Simulation summary

[r²SCAN] RuOF (#92): wavelength of the dip in reflectivity = 610 nm, reflectance at the dip = 28 %
[r²SCAN] AuAs2 (#15): elastic constant C44 = 32.7 GPa, elastic constant C55 = 45.3 GPa, elastic constant C66 = 16.5 GPa, elastic constant C15 = -18.3 GPa, elastic constant C25 = -24.0 GPa, elastic constant C35 = -26.3 GPa
[r²SCAN+rVV10] PdBr2 (palladium(II) bromide) (#15): energy separation ΔE to the next valence band = 0.21 eV
[r²SCAN] SrCu3Al2 (#63): interband ε_2 at 3 eV = 12, interband ε_2 at 5 eV = 4.8
[r²SCAN] Ca2Zn5Si (#63): interband ε_2 at 3 eV = 9.6, interband ε_2 at 5 eV = 5.4
[r²SCAN+rVV10] La6Bi3Te2Se (#12): elastic constant C46 = -10.4 GPa
[r²SCAN+rVV10] AgBIF4 (C2/m): heat of formation = -2.14 eV per atom
[r²SCAN] La2GdMg3Ir2Pd (#38): density of states at the Fermi level with spin-orbit coupling = 0.58 per eV per atom